Relaxed structures from a DFT study of NO adsorbed on Ru(0001) precovered with 0.6 cymene per nm²

They can include metastable forms and reference structures, such as a clean host or a free molecule. Learned potentials proposed many of the starting structures, and made any amorphous part.

A slab (C10H14NORu100), relaxed in rev-vdW-DF2 with the first 50 atoms held:
126
Lattice="13.5531 0 0 -6.7765 11.7373 0 0 0 25" pbc="T T F"
Ru 0 1.565 6
Ru 2.711 1.565 6
Ru 5.421 1.565 6
Ru 8.132 1.565 6
Ru 10.842 1.565 6
Ru -1.355 3.912 6
Ru 1.355 3.912 6
Ru 4.066 3.912 6
Ru 6.777 3.912 6
Ru 9.487 3.912 6
Ru -2.711 6.26 6
Ru 0 6.26 6
Ru 2.711 6.26 6
Ru 5.421 6.26 6
Ru 8.132 6.26 6
Ru -4.066 8.607 6
Ru -1.355 8.607 6
Ru 1.355 8.607 6
Ru 4.066 8.607 6
Ru 6.776 8.607 6
Ru -5.421 10.955 6
Ru -2.711 10.955 6
Ru 0 10.955 6
Ru 2.711 10.955 6
Ru 5.421 10.955 6
Ru 1.355 0.782 8.138
Ru 4.066 0.782 8.138
Ru 6.777 0.782 8.138
Ru 9.487 0.782 8.138
Ru 12.198 0.782 8.138
Ru 0 3.13 8.138
Ru 2.711 3.13 8.138
Ru 5.421 3.13 8.138
Ru 8.132 3.13 8.138
Ru 10.843 3.13 8.138
Ru -1.355 5.477 8.138
Ru 1.355 5.477 8.138
Ru 4.066 5.477 8.138
Ru 6.777 5.477 8.138
Ru 9.487 5.477 8.138
Ru -2.711 7.825 8.138
Ru 0 7.825 8.138
Ru 2.711 7.825 8.138
Ru 5.421 7.825 8.138
Ru 8.132 7.825 8.138
Ru -4.066 10.172 8.138
Ru -1.355 10.172 8.138
Ru 1.355 10.172 8.138
Ru 4.066 10.172 8.138
Ru 6.777 10.172 8.138
Ru 0.003 1.564 10.274
Ru 2.709 1.558 10.27
Ru 5.42 1.566 10.276
Ru 8.132 1.566 10.251
Ru 10.841 1.566 10.279
Ru -1.358 3.911 10.276
Ru 1.356 3.922 10.287
Ru 4.058 3.925 10.293
Ru 6.773 3.917 10.272
Ru 9.484 3.908 10.281
Ru -2.717 6.26 10.273
Ru 0.006 6.262 10.283
Ru 2.711 6.262 10.257
Ru 5.413 6.26 10.281
Ru 8.128 6.259 10.265
Ru -4.068 8.609 10.273
Ru -1.364 8.61 10.271
Ru 1.359 8.601 10.294
Ru 4.06 8.604 10.294
Ru 6.783 8.613 10.269
Ru -5.422 10.951 10.268
Ru -2.715 10.957 10.265
Ru 0.003 10.957 10.271
Ru 2.706 10.959 10.269
Ru 5.42 10.955 10.266
Ru 1.366 0.784 12.336
Ru 4.034 0.767 12.327
Ru 12.243 0.769 12.335
Ru 0.008 3.14 12.336
Ru 2.692 3.069 12.332
Ru 10.879 3.152 12.345
Ru -1.354 5.469 12.338
Ru 6.769 5.517 12.331
Ru 9.491 5.511 12.331
Ru -2.708 7.819 12.338
Ru 5.477 7.85 12.338
Ru 8.131 7.816 12.339
Ru -0.058 7.858 12.334
Ru -1.382 10.147 12.328
Ru 4.087 10.136 12.338
Ru -4.067 10.174 12.337
Ru 6.783 10.161 12.333
Ru 6.75 0.769 12.354
Ru 9.54 0.77 12.429
Ru 5.373 3.162 12.357
Ru 8.131 3.157 12.376
Ru 1.304 5.453 12.425
Ru 4.108 5.466 12.416
Ru 2.708 7.884 12.428
Ru 1.357 10.123 12.355
N 2.711 6.264 13.653
C 8.168 0.051 14.366
H 4.982 3.022 14.423
C 6.957 0.845 14.499
H 12.274 0.906 14.503
C 9.555 2.063 14.459
C 8.362 2.895 14.541
C 9.486 0.626 14.572
C 7.072 2.281 14.591
H 1.288 10.714 14.615
H 10.499 2.554 14.738
H 3.905 10.591 14.733
H 6.077 0.369 14.941
O 2.725 6.255 14.889
H 8.474 3.899 14.959
C 5.897 3.072 15.087
H 6.138 4.13 15.246
C 3.754 11.535 15.315
C 11.88 0.487 15.461
H 5.864 11.519 15.821
H 5.518 2.635 16.028
H 11.83 1.337 16.162
H 2.309 10.533 16.635
C 3.228 11.131 16.703
H 3.981 10.53 17.233
H 9.791 0.289 17.308

A slab (C10H14NORu100), relaxed in rev-vdW-DF2 with the first 50 atoms held:
126
Lattice="13.5531 0 0 -6.7765 11.7373 0 0 0 25" pbc="T T F"
Ru 0 1.565 6
Ru 2.711 1.565 6
Ru 5.421 1.565 6
Ru 8.132 1.565 6
Ru 10.842 1.565 6
Ru -1.355 3.912 6
Ru 1.355 3.912 6
Ru 4.066 3.912 6
Ru 6.777 3.912 6
Ru 9.487 3.912 6
Ru -2.711 6.26 6
Ru 0 6.26 6
Ru 2.711 6.26 6
Ru 5.421 6.26 6
Ru 8.132 6.26 6
Ru -4.066 8.607 6
Ru -1.355 8.607 6
Ru 1.355 8.607 6
Ru 4.066 8.607 6
Ru 6.776 8.607 6
Ru -5.421 10.955 6
Ru -2.711 10.955 6
Ru 0 10.955 6
Ru 2.711 10.955 6
Ru 5.421 10.955 6
Ru 1.355 0.782 8.138
Ru 4.066 0.782 8.138
Ru 6.777 0.782 8.138
Ru 9.487 0.782 8.138
Ru 12.198 0.782 8.138
Ru 0 3.13 8.138
Ru 2.711 3.13 8.138
Ru 5.421 3.13 8.138
Ru 8.132 3.13 8.138
Ru 10.843 3.13 8.138
Ru -1.355 5.477 8.138
Ru 1.355 5.477 8.138
Ru 4.066 5.477 8.138
Ru 6.777 5.477 8.138
Ru 9.487 5.477 8.138
Ru -2.711 7.825 8.138
Ru 0 7.825 8.138
Ru 2.711 7.825 8.138
Ru 5.421 7.825 8.138
Ru 8.132 7.825 8.138
Ru -4.066 10.172 8.138
Ru -1.355 10.172 8.138
Ru 1.355 10.172 8.138
Ru 4.066 10.172 8.138
Ru 6.777 10.172 8.138
Ru 2.709 6.253 10.246
Ru 2.715 10.96 10.24
Ru 0.008 1.572 10.275
Ru 2.71 1.564 10.277
Ru 5.422 1.568 10.276
Ru 8.143 1.56 10.279
Ru 10.835 1.562 10.278
Ru -1.358 3.918 10.268
Ru 1.358 3.914 10.276
Ru 4.062 3.912 10.272
Ru 6.776 3.918 10.259
Ru 9.489 3.913 10.263
Ru -2.716 6.259 10.274
Ru -0.004 6.26 10.28
Ru 5.418 6.261 10.274
Ru 8.131 6.256 10.279
Ru -4.068 8.606 10.277
Ru -1.361 8.61 10.275
Ru 1.356 8.613 10.307
Ru 4.07 8.613 10.288
Ru 6.779 8.609 10.28
Ru -5.42 10.956 10.272
Ru -2.713 10.955 10.277
Ru 0.002 10.952 10.29
Ru 5.418 10.951 10.273
Ru 1.354 0.784 12.338
Ru 4.077 0.783 12.338
Ru 6.721 0.804 12.333
Ru 12.253 0.806 12.33
Ru -0.03 3.104 12.328
Ru 5.461 3.105 12.322
Ru 8.145 3.127 12.335
Ru 10.841 3.12 12.338
Ru -1.395 5.453 12.335
Ru 6.815 5.466 12.332
Ru 9.48 5.476 12.338
Ru -2.738 7.83 12.332
Ru 8.132 7.817 12.34
Ru 5.469 7.852 12.348
Ru -4.067 10.172 12.341
Ru -1.391 10.183 12.336
Ru 6.761 10.174 12.34
Ru 9.481 0.882 12.419
Ru 2.719 3.082 12.357
Ru 4.115 5.443 12.418
Ru 1.324 5.452 12.383
Ru -0.057 7.839 12.353
Ru 2.71 7.792 12.352
Ru 4.14 10.149 12.408
Ru 1.3 10.167 12.399
N 2.755 11.001 13.57
H -0.252 8.04 14.325
C 2.9 4.646 14.407
C 3.952 6.851 14.443
C 2.655 7.497 14.499
O 1.969 10.598 14.514
C 1.591 5.258 14.554
C 4.11 5.423 14.565
H -1.135 5.59 14.636
C 1.461 6.677 14.614
H 2.965 3.574 14.672
H 4.821 7.471 14.716
H 0.79 4.624 14.935
H 2.625 8.514 14.896
H 5.445 3.781 15.034
H 6.226 5.385 15.037
C 0.172 7.313 15.11
C 5.296 4.845 15.29
C -0.942 6.327 15.445
H -1.884 6.866 15.614
H 1.054 9.096 16.068
C 0.41 8.245 16.314
H 5.147 4.915 16.383
H -0.699 5.754 16.356
H -0.554 8.642 16.662
H 0.87 7.676 17.138

A slab (C10H14NORu100), relaxed in rev-vdW-DF2 with the first 50 atoms held:
126
Lattice="13.5531 0 0 -6.7765 11.7373 0 0 0 25" pbc="T T F"
Ru 0 1.565 6
Ru 2.711 1.565 6
Ru 5.421 1.565 6
Ru 8.132 1.565 6
Ru 10.842 1.565 6
Ru -1.355 3.912 6
Ru 1.355 3.912 6
Ru 4.066 3.912 6
Ru 6.777 3.912 6
Ru 9.487 3.912 6
Ru -2.711 6.26 6
Ru 0 6.26 6
Ru 2.711 6.26 6
Ru 5.421 6.26 6
Ru 8.132 6.26 6
Ru -4.066 8.607 6
Ru -1.355 8.607 6
Ru 1.355 8.607 6
Ru 4.066 8.607 6
Ru 6.776 8.607 6
Ru -5.421 10.955 6
Ru -2.711 10.955 6
Ru 0 10.955 6
Ru 2.711 10.955 6
Ru 5.421 10.955 6
Ru 1.355 0.782 8.138
Ru 4.066 0.782 8.138
Ru 6.777 0.782 8.138
Ru 9.487 0.782 8.138
Ru 12.198 0.782 8.138
Ru 0 3.13 8.138
Ru 2.711 3.13 8.138
Ru 5.421 3.13 8.138
Ru 8.132 3.13 8.138
Ru 10.843 3.13 8.138
Ru -1.355 5.477 8.138
Ru 1.355 5.477 8.138
Ru 4.066 5.477 8.138
Ru 6.777 5.477 8.138
Ru 9.487 5.477 8.138
Ru -2.711 7.825 8.138
Ru 0 7.825 8.138
Ru 2.711 7.825 8.138
Ru 5.421 7.825 8.138
Ru 8.132 7.825 8.138
Ru -4.066 10.172 8.138
Ru -1.355 10.172 8.138
Ru 1.355 10.172 8.138
Ru 4.066 10.172 8.138
Ru 6.777 10.172 8.138
Ru 6.776 3.912 10.249
Ru -0.001 1.563 10.273
Ru 2.709 1.565 10.266
Ru 5.419 1.565 10.271
Ru 8.134 1.567 10.277
Ru 10.843 1.561 10.267
Ru -1.353 3.905 10.272
Ru 1.355 3.91 10.273
Ru 4.067 3.913 10.278
Ru 9.485 3.913 10.273
Ru -2.705 6.267 10.296
Ru -0.002 6.267 10.282
Ru 2.71 6.259 10.278
Ru 5.42 6.259 10.277
Ru 8.133 6.256 10.269
Ru -4.062 8.606 10.289
Ru -1.355 8.609 10.259
Ru 1.348 8.605 10.287
Ru 4.07 8.606 10.275
Ru 6.772 8.607 10.263
Ru -2.708 10.949 10.279
Ru -0.005 10.943 10.294
Ru -5.43 10.959 10.268
Ru 2.716 10.958 10.268
Ru 5.424 10.957 10.271
Ru 1.363 0.781 12.34
Ru 4.03 0.755 12.328
Ru 9.527 0.758 12.329
Ru 12.196 0.782 12.338
Ru 0.004 3.13 12.34
Ru 2.673 3.117 12.331
Ru 10.879 3.12 12.331
Ru -1.355 5.414 12.336
Ru 1.362 5.479 12.339
Ru 2.709 7.822 12.341
Ru 5.412 7.867 12.331
Ru 8.148 7.858 12.331
Ru -4.12 10.203 12.335
Ru 1.423 10.181 12.331
Ru 4.064 10.166 12.34
Ru 6.781 10.172 12.338
Ru 6.774 0.733 12.366
Ru 5.39 3.112 12.364
Ru 8.164 3.114 12.365
Ru 4.024 5.502 12.351
Ru 6.777 5.519 12.398
Ru 9.532 5.505 12.352
Ru -2.763 7.795 12.428
Ru 0.052 7.79 12.429
Ru -1.369 10.208 12.41
N -1.356 8.607 13.651
H 6.771 0.292 14.187
C 5.557 4.715 14.407
C 8.001 4.683 14.414
C 8 3.236 14.525
C 5.522 3.269 14.525
C 6.789 5.46 14.543
C 6.75 2.517 14.6
H 4.629 5.244 14.684
H 8.942 5.189 14.691
H 4.611 2.836 14.936
H 8.898 2.779 14.939
O -1.344 8.631 14.888
H 5.921 7.383 15.042
H 7.705 7.362 15.035
H 4.551 0.785 15.132
C 6.73 1.069 15.062
H 8.895 0.751 15.285
C 6.807 6.771 15.285
C 5.44 0.654 15.772
C 7.966 0.657 15.869
H -1.287 11.323 16.029
H 1.098 11.338 16.159
H 6.81 6.592 16.376
H 5.3 1.236 16.697
H 8.054 1.266 16.782
